1. Ti2SnZrTe8 (C2/m): rVV10 (remark: doubtful: the cell and its end members may not have kept one structure) mixing enthalpy with respect to P2/m ZrTiTe4 and P2/m SnTiTe4 21.13 meV per atom